1. gray antimony (Sb): r²SCAN (remark: doubtful) density of states within about 0.4 eV of the Fermi level 0.127 states/eV per atom
2. Ta5NbRu6 in C2/m: r²SCAN density of states within about 0.4 eV of the Fermi level 0.766 states/eV per atom
3. Sn2GeSiN4 in Pc, on the lattice of Zn2GeSiN4: vdW-DF density of states within about 0.4 eV of the Fermi level 0.063 states/eV per atom
4. trigonal B5N8Sc3 in P3m1: GGA-PBEsol density of states within about 0.4 eV of the Fermi level 0.276 states/eV per atom
5. trigonal C2N5Nb6W in P3m1: GGA-PBEsol density of states within about 0.4 eV of the Fermi level 0.291 states/eV per atom
6. orthorhombic MnTe2Zn in Pmmm, +1.5% (010) biaxial strain: GGA-PBEsol density of states within about 0.4 eV of the Fermi level 0.303 states/eV per atom, largest spin moment on one atom 3.836 μB, energy relative to the unstrained cell 3.145 meV/atom, mean in-plane stress, positive in tension 1.564 GPa
7. TaSi3C2Ge2 in P3m1: GGA-PBE density of states within about 0.4 eV of the Fermi level 0.374 states/eV per atom
8. monoclinic CHf4N3 in C2/m, initial space group C2/m, form 2: GGA-PBEsol density of states within about 0.4 eV of the Fermi level 0.248 states/eV per atom, energy relative to the C2/m (form 1) structure -4.82 meV/atom